DFT-r2SCAN predicts that interstitial O at the coincidence interface of NiAl(110) with bcc Ta(110) (lowest-energy interstitial site, 1 solute atom per 0.70 nm², 2:3 surface-cell match, 0° rotation, Ta strains of 0.1% and 0.1%) (remark: not checked against measurements; an idealized interface, with no sites tried inside the Ta) has a ΔE for moving the solute from an interstitial site in bulk NiAl to the segregation site (negative = downhill) of -3.81 eV.